DFT results

Zn0.5Cu0.5WO4 (space group P2/c), random solid solution
functional: r2SCAN
remark: The cell didn't keep the structure that is given, since it was strained by 5%, so its values are those of a distorted form
mean sizes of spin moments in atomic spheres (Cu): 0.69 μB

Hf0.75Cr0.25O2 (space group P2_1/c), random solid solution
functional: r2SCAN
mean sizes of spin moments in atomic spheres (Cr): 1.70 μB

Sc0.25Cr0.75N (space group Fm-3m), random alloy
functional: r2SCAN
mean sizes of spin moments in atomic spheres (Cr): 2.33 μB

MnCaSiO4 (space group Pnma), random solid solution
functional: r2SCAN+U
mean sizes of spin moments in atomic spheres (Mn): 4.26 μB

CaCrAlO4 (space group Pnma), random solid solution
functional: r2SCAN+U
mean sizes of spin moments in atomic spheres (Cr): 2.42 μB

CuB0.25Fe0.75S2 (space group I-42d), random solid solution
functional: r2SCAN
mean sizes of spin moments in atomic spheres (Fe): 3.33 μB

La3Ir0.5Sb0.5O7 (space group Cmcm), random solid solution
functional: r2SCAN
mean sizes of spin moments in atomic spheres (Ir): 0.80 μB

Mg0.25Mn0.75Se (space group P63mc), random alloy
functional: r2SCAN+rVV10
mean sizes of spin moments in atomic spheres (Mn): 4.26 μB

Mg0.75Cu0.25WO4 (space group P2/c), random solid solution
functional: r2SCAN
mean sizes of spin moments in atomic spheres (Cu): 0.70 μB